DFT results

Q: What does DFT-PBEsol give for diffusion of Ag along the Cu(111)–α-Al2O3(0001) coincidence boundary, Al2O3 being Al-terminated (matched at 13:4 surface cells, rotated by 13.9°, Al2O3 strained by -4.2% and -4.2%) (remark: the same calculation in r2SCAN missed its lab check; an idealized interface; metastable, as the host can rebuild around the defect; the cell's two interfaces act on each other across the thin layer)?
A: The E_m of the Ag interstitial/interstitialcy along [-101] is 1.44 eV and the E_m of the Ag interstitial/interstitialcy along [1-21] is 1.44 eV.

Q: What does r2SCAN-D4//ωB97X-D3(BJ) give for the gas-phase dissociative ionization e⁻ + CoF(iPr-amd) → Co(iPr-amd) + F⁺ + 2 e⁻ (iPr-amd: N,N'-diisopropylacetamidinato) (remark: not checked against measurements)?
A: The minimum energy thermochemically required for the reaction at 0 K is 23.18 eV.

Task: estimate the ωB97M-V//ωB97X-D3(BJ) result for the gas-phase dissociation SbMe2(tBu)⁺ → SbMe2⁺ + tBu (remark: not checked against measurements).
Answer: ΔE of dissociation at 0 K 2.07 eV

Task: estimate the RPBE//r2SCAN+rVV10 result for the ligand transfer F* + BCl3 → Cl* + BFCl2, which hands Cl to a top Al atom (originally bonded to 5 F) on α-AlF3(11-20) (1.39 nm² cell) (remark: not checked against measurements).
Answer: E_ads of the reactant prior to reaction (more negative = stronger binding) -0.06 eV, reaction energy from the separated reactants to the separated products -0.16 eV, ΔE from separated reactants to adsorbed products, prior to desorption 0.20 eV and desorption energy of the gaseous reaction product -0.36 eV

Task: estimate the rev-vdW-DF2 result for Ni(CO)4(ads) on (Al,Ni)-terminated NiAl(110) with C2H5(ads) already present at 4.3 nm⁻² (0.94 nm² cell) (remark: the layer rearranges into a higher form than its reference, and a lower one may exist).
Answer: net adsorbate charge (Bader partitioning of the electron density) -0.94 e and ΔΦ_ads -0.10 eV

Task: estimate the harmonic transition-state theory on optB88-vdW//rev-vdW-DF2 result for the F-transfer step from adsorbed IrF5 to the Ir(100) surface, IrF5* → IrF4* + F* (remark: the same calculation in rev-vdW-DF2 missed its lab check on barriers).
Answer: log10 of the forward rate constant in s⁻¹ at 200 °C 9.5, log10 of the forward rate constant in s⁻¹ at 300 °C 10.1, log10 of the forward rate constant in s⁻¹ at 400 °C 10.6 and log10 of the backward rate constant in site⁻¹ s⁻¹ at 300 °C and unit coverages 5.3

Task: estimate the DFT-r2SCAN result for an O atom (bonded to 3 In and 1 Zn; 2.63 Å from the defect) at an O vacancy holding two H (charge +2; as one H on metal and a hydroxyl; the missing O was bonded to 3 In and 1 Zn; nearest metals In at 2.1 Å, In at 2.2 Å, Zn at 2.7 Å, In at 2.7 Å and Zn at 2.9 Å) in amorphous 3:1:1 indium-gallium-zinc oxide (remark: such values missed their lab check; a learned potential made the glass).
Answer: ¹⁷O quadrupolar coupling constant C_Q 0.88 MHz and quadrupolar asymmetry 0.83

Task: estimate the r2SCAN+rVV10 result for polar orthorhombic (Pca21) HfO2 with La on 6.25% of the cation sites and compensating vacancies on 1.56% of the O sites ((111) film at +3% biaxial strain, one quasi-random Hf30La2O63 cell).
Answer: average Bader charge of La 2.15 e, average Bader charge of Hf 2.73 e and average Bader charge of O -1.37 e

Task: estimate the PBEsol on r2SCAN geometries result for Au in solid solution in cubic Mo3Si in Pm-3n (rich limits set by the pure elements or spontaneous vacancies, ignoring other compounds) (remark: the same calculation in r2SCAN missed its lab check; this route is in doubt).
Answer: Mo-rich equilibrium activation enthalpy of diffusion via V_Mo, with its most stable site as the zero of energy 6.20 eV and equilibrium activation energy Q for diffusion via Mo vacancies in the Si-rich limit, measured from its lowest-energy site 3.73 eV

Task: estimate the DFT-r2SCAN result for a Ga atom (neighbours O at 1.81, 1.86 and 1.88 Å; H at 1.58 Å; nearest metal Ga at 2.90 Å; 1.58 Å from the defect) at an O vacancy holding one H (charge 0; as H on metal; the missing O was bonded to 1 In and 2 Ga; nearest metals Ga at 1.7 Å, In at 2.1 Å, Ga at 2.4 Å, In at 3.0 Å and Ga at 3.6 Å) in amorphous indium-gallium oxide (1:2 In:Ga) (remark: not checked against measurements; a learned potential made the glass; it may ionize in a larger cell; this method's Ga and In couplings were 30 to 70% too small in two measured radicals; the isotropic part lacks core polarization; this form is never the stable one in HSE06).
Answer: A_iso(⁶⁹Ga) 120 MHz, principal ⁶⁹Ga hyperfine coupling constant of smallest magnitude 109 MHz, ⁶⁹Ga HFC tensor principal value of intermediate magnitude 110 MHz and principal ⁶⁹Ga HFCC (largest in magnitude) 140 MHz

Q: What does DFT-HSE06 give for a Si dangling bond (backed by two O and one Si) with added S near the interface of SiO2 on Si0.75Ge0.25(110) strained to Si (1.4 Å into the amorphous SiO2 from interface 1) (remark: one site in one model; shallow levels aren't counted; a lower structure may be missing; the passivant also bonds to other atoms)?
A: The charge state stable throughout the band gap of Si0.75Ge0.25 is -1 e.

Q: What does r2SCAN+rVV10 give for Hf0.5Zr0.5O2 in the centrosymmetric orthorhombic Pbcn structure with scandium substituting for 6.25% of the cations and hydrogen for 3.12% of the anions (stress-free, one quasi-random Hf15Zr15Sc2O62H2 cell) (remark: not checked against measurements)?
A: The shortest axis of the pseudocubic unit cell is 4.958 Å, the length of the middle pseudocubic axis is 5.197 Å and the longest edge of the pseudocubic cell is 5.667 Å.

Task: estimate the DFT-r2SCAN result for an O vacancy in amorphous In-Sn oxide (In:Sn = 1:1) (mean over sites, Fermi level at the conduction band minimum, against ½O2) (remark: a learned potential made the glass; not checked against measurements).
Answer: formation energy in charge state +2 2.12 eV

Task: estimate the r2SCAN+rVV10 result for the reaction Si-O + H2S → Si-SH + H-O of one molecule with one Si-O bond in amorphous phase of HfSiO4 (lowest found in a search over such bonds) (remark: this method missed its lab check on reaction energies; a learned potential made the glass; the search is unsure in glasses with a metal; the attacked bond doesn't fully break).
Answer: Δ_rE relative to the infinitely separated molecule and glass, negative if exoergic -0.25 eV

Task: estimate the PBEsol on r2SCAN geometries result for Si diffusion by exchange with a vacancy in cubic RhAl in Pm-3m (starting from Si on Rh's site and a vacancy of Rh, whose lowest pair has Si moved to Al's site) (remark: not checked against measurements; an upper bound; activation energies built on it missed their lab check).
Answer: 3D migration barrier 2.90 eV and highest transition-state energy among the impurity hops, referenced to the ground-state impurity–vacancy complex 0.86 eV

Q: What does harmonic transition-state theory on r2SCAN+rVV10//rev-vdW-DF2 give for NiCl2(ads) → NiCl(ads) + Cl(ads) on NiSi2(111) (Si termination, Si precoverage 15.6 nm⁻²) (1.15 nm² cell) (remark: the same calculation in rev-vdW-DF2 missed its lab check on clean surfaces' barriers; an adsorbed state may be short-lived)?
A: The log10 of the backward rate constant in site⁻¹ s⁻¹ at 300 °C and unit coverages is 8.7.

Task: estimate the DFT-r2SCAN result for the Si-N pair (Si(Ga)–N(O)) in monoclinic InGaZnO4 in P2/m (with its cations ordered, on the O site with 2 Ga + 2 Zn neighbours at a mean 2.03 Å, net spin 1 μB at charge +1 and 0 μB at charge 0) (remark: such energies were too low in their lab check).
Answer: E_opt (vertical), hole photoionization to the valence band from charge +1 1.76 eV

Task: estimate the HSE06 (relaxed in HSE06) result for N on O's site in amorphous Ga-Zn oxide (Ga:Zn = 1:1) (remark: a learned potential made the glass; not checked against measurements, and a related check on crystals missed).
Answer: SD of the effective U over sites 0.36 eV

Task: estimate the HISS result for the C-Al pair (C(Si)–Al(Si)) in beta-Si3N4 (net spin 1 μB at charge -2 and 0 μB at charge -3) (remark: the pair isn't bound at some charges; this method missed its lab check).
Answer: (2-/3-) charge transition level above the VBM 5.29 eV and (2-/3-) charge transition level below the CBM 1.34 eV

Q: What does rev-vdW-DF2 give for an ordered monolayer of the alcohol C10H5F17O (R-OH → RO* + H*, R = 1H,1H,2H,2H-perfluorodecyl, H* on a surface anion) on bare m-ZrO2(-111) surface (2.25 molecules per nm², 1 per cell)?
A: The number of tail bonds in the gauche conformation is 0 per cell, the mean molecule–substrate bond count is 3 per molecule, the mean molecule–substrate oxygen–zirconium bond distance is 2.34 Å and the bond length between the molecule's anchoring F atom and the substrate Zr is 2.76 Å.

Task: estimate the DFT-r2SCAN result for Bi on Si's site next to interstitial Si in diamond cubic Si in Fd-3m (net spin 0 μB at charge +1 and 1 μB at charge 0, in a metastable form at charge 0).
Answer: mass-weighted atomic displacement between the relaxed +1 and 0 charge states 3.10 amu^½ Å and maximum atomic displacement between charge states +1 and 0 0.20 Å

Task: estimate the DFT-r2SCAN result for tetragonal Sn in I4_1/amd (white-tin-type structure, in shear on (010) along [001], other stresses relaxed).
Answer: strain normal to the shear plane at 7.9% shear strain -1.2 %, strain normal to the shear plane at 8.8% shear strain -2.2 % and strain normal to the shear plane at 10.5% shear strain -2.3 %

Task: estimate the DD-PBE0 on HSE06 geometries result for the Ga-Ga pair (Ga(Al)–Ga(Al)) in alpha-Al2O3 in R-3c (charge -1, spin 1/2, about C1 symmetry, nucleus: O with 3 Al at 1.81 to 1.92 Å and 1 Ga at 2.00 Å, 2.0 Å from the atom with the most spin) (remark: this charge is never the stable one).
Answer: isotropic ¹⁷O HFCC -173 MHz, axial component of the ¹⁷O hyperfine tensor, (A∥ − A_iso)/2 -16.4 MHz, oxygen-17 quadrupole coupling constant (QCC) 1.89 MHz and integrated spin magnetization in the atom's Voronoi volume 0.108 electrons

Q: What does DD-PBE0 on HSE06 geometries give for the H-S pair (H(i)–S(O)) in monoclinic HfO2 (charge 0, spin 1/2, on the O site with 3 Hf at a mean 2.08 Å, about C1 symmetry, nucleus: O with 3 Hf at 2.05 to 2.13 Å and 1 H at 2.20 Å, 2.2 Å from the atom with the most spin) (remark: this charge is never the stable one)?
A: The isotropic ¹⁷O HFCC is -22.9 MHz, the axial component of the ¹⁷O hyperfine tensor, (A∥ − A_iso)/2 is -6.89 MHz, the oxygen-17 quadrupole coupling constant (QCC) is 1.09 MHz and the integrated spin magnetization in the atom's Voronoi volume is 0.040 electrons.